First-principles data

Within DFT-PBEsol, diffusion of the interstitial Cu in bulk rock-salt TiN (remark: not checked against measurements) is found to have a migration barrier Em of 1.27 eV.
Within HSE06 on r²SCAN geometries, Ru migration by the interstitial mechanism in ZrN (space group Fm-3m) (remark: not checked against measurements; a hybrid on so coarse a k-mesh is unreliable in a metal) is found to have a barrier to long-range 3D migration of 0.19 eV.
diffusion of the interstitial N along the Σ3 (111)[1-10] symmetric tilt grain boundary in CsCl-type RuAl was studied in DFT-PBEsol (remark: not checked against measurements), where its migration barrier Em, [1-10] direction equals 1.04 eV, its migration barrier Em, [11-2] direction equals 1.04 eV, its lowest-direction migration energy relative to bulk equals -0.76 eV and its migration barrier in the easiest direction minus the bulk's, plus the segregation energy equals -0.56 eV.
Cr migration by the vacancy mechanism in MnP-type NiSi (space group Pnma) (path: the lowest for long-range travel along one line, on Ni's site, paired with a vacancy of Ni) was studied in RPBE (remark: not checked against measurements), where its diffusion barrier equals 2.09 eV.
the Si adatom on Si-terminated W5Si3-type W5Si3(110) (ideal cut) was studied in DFT-PBEsol (remark: the same calculation in r2SCAN missed its lab check on pure metals' adatoms; another, rearranged cut of this plane is lower), where its hopping barrier along [001] equals 0.38 eV, its E_f + Em, diffusion ∥ [001], stoichiometric, 300 °C equals 1.42 eV, its migration barrier along [001] relative to the lowest metastable state on the path equals 0.38 eV, its migration barrier across [001] equals 1.08 eV and its Arrhenius activation energy for diffusion (formation + migration) at right angles to [001], stoichiometric material at 300 °C equals 2.12 eV.
Interstitial Al in AuAl2 (space group Fm-3m) was studied in RPBE (remark: the same calculation in r2SCAN missed its lab check on diffusion in compounds), where its diffusion barrier equals 0.92 eV and its activation enthalpy of diffusion, ΔHf + ΔHm, at stoichiometry and 300 °C equals 2.34 eV.
Within DFT-PBEsol, the Ti adatom on TiSi(110) (FeB-type, Si/Ti-terminated) (unreconstructed surface) (remark: the same calculation in r2SCAN missed its lab check on pure metals' adatoms; uses lower magnetic states in which it wasn't relaxed; another, rearranged cut of this plane is lower; this ideal face wouldn't be stable in equilibrium) is found to have a hopping barrier along [001] of 1.52 eV and an E_f + Em, diffusion ∥ [001], stoichiometric, 300 °C of 2.42 eV.
a single Ir adatom on the fcc Ir (311) surface (bigger slab supercell, 165 atomic sites, without reconstruction) was studied in DFT-r2SCAN (remark: this method missed its lab check; uses lower magnetic states in which it wasn't relaxed), where its hopping barrier along [0-11] equals 1.04 eV and its migration barrier across [0-11] equals 1.62 eV.
Within DFT-HSE06, Na(i) diffusion in GaAs (path: the lowest for long-range travel, charge +1) is found to have a diffusion barrier of 0.99 eV.
Within RPBE, an Al vacancy in the (331) surface of fcc Al (unreconstructed surface) (remark: the same calculation in r2SCAN missed its lab check on pure metals' adatoms) is found to have a hopping barrier along [-110] of 0.57 eV and a migration barrier across [-110] of 1.19 eV.
Mg-vacancy-assisted migration of Mg-site Na in MgO (path: the lowest for long-range travel, charge -3) was studied in DFT-r2SCAN (remark: the pair may not be bound; not checked against measurements), where its diffusion barrier equals 1.76 eV.
Within DFT-PBEsol, Si-vacancy-assisted migration of Si-site B in Si (path: the lowest for long-range travel, charge 0) is found to have a diffusion barrier of 2.02 eV.
Within DFT-PBEsol, the Si adatom on Si-terminated fluorite NiSi2(111) (unreconstructed surface, lowest-energy termination) (remark: the same calculation in r2SCAN missed its lab check on pure metals' adatoms; this ideal face wouldn't be stable in equilibrium) is found to have an Em of 1.08 eV.
Within DFT-PBEsol, O(i) diffusion in zinc-blende BAs (path: the lowest for long-range travel, charge 0) (remark: not checked against measurements) is found to have a diffusion barrier of 2.13 eV, an activation volume for migration (positive when the barrier increases with pressure) of -2.0 Å3, a minimum ∂Em/∂ε_biax over orientations, (001) plane, tensile strain positive of -83 meV/%, a rate of change of the diffusion barrier with equibiaxial tensile strain in the (001) plane, highest value over orientations of 243 meV/%, a lowest (signed) strain coefficient of the migration energy among orientations, under uniaxial tension along [110] of -41 meV/% and a highest change in migration barrier per unit tensile strain over all orientations, uniaxial stress along [110] of 202 meV/%.
Within optB86b-vdW on r²SCAN geometries, vanadium diffusion via vacancies in VN (space group P-6m2) (self-diffusion) (remark: not checked against measurements; activation energies built on it missed their lab check) is found to have a barrier to long-range 3D migration of 2.68 eV.
Within DFT-r2SCAN, Nb migration by the vacancy mechanism in NbN (space group P-6m2) (self-diffusion) (remark: not checked against measurements; activation energies built on it missed their lab check) is found to have a barrier to long-range 3D migration of 3.14 eV.